Simulation summary

W-Pt compound WPt3 in P63/mmc | HSE06 | computed VBM–CBM gap 0.00 eV
hafnium titanium vanadium nitride (HfTiVN3) in P3m1, -1.6% equibiaxial strain in (0001) | PBEsol | computed VBM–CBM gap 0.00 eV
In3NSb2 in I-4m2 | HSEsol | computed VBM–CBM gap 0.00 eV
Cr3Si-type Nb3Si, +3% (001) biaxial strain, out-of-plane dimension fixed | mBEEF | computed VBM–CBM gap 0.00 eV [experiment: unstrained Nb3Si (A15, Pm-3n): band gap = 0 eV (a metal, no gap)]
InGaAlP3 in Cmc21 | PBE0 | computed VBM–CBM gap 2.77 eV
cotunnite hafnium oxide in Pnma, -2.4% equibiaxial strain in (001) | LDA | computed VBM–CBM gap 3.10 eV [experiment: unstrained HfO2 (monoclinic, P21/c): band gap = 6.0 eV (approximate)]
potassium barium vanadium oxide (KBaV2O6) in Fm-3m, at the lattice parameters of KBaTa2O6 | PBEsol | computed VBM–CBM gap 0.00 eV
Mg-Hf-Pd compound MgHfPd2 in Fm-3m | rSCAN | computed VBM–CBM gap 0.00 eV
Ta-V-W compound TaVW2 in Imm2, at the lattice parameters of TaNbW2 | HSE06 | computed VBM–CBM gap 0.00 eV
lanthanum cobalt germanide (LaCoGe3) in I4mm | LDA | computed VBM–CBM gap 0.00 eV [experiment: band gap = 0 eV (a metal, no gap)]
Ca-Al compound CaAl in P63/mmc | r2SCAN | computed VBM–CBM gap 0.00 eV
lanthanum scandium sulfide (LaScS2) in R3m, at the lattice parameters of LaYS2 | HSE06 | computed VBM–CBM gap 0.00 eV
Pt3Au in Cmmm | HSE06 | computed VBM–CBM gap 0.00 eV
AgCaSI in R-3m | rVV10 | computed VBM–CBM gap 1.41 eV
yttrium scandium aluminum nitride (YScAl2N4) in P2/m, +2.4% equibiaxial strain in (001) | GW (G0W0 from r2SCAN) | computed VBM–CBM gap 1.57 eV
zirconium nitride (Zr4N3) in R-3m | HSE06 | computed VBM–CBM gap 0.00 eV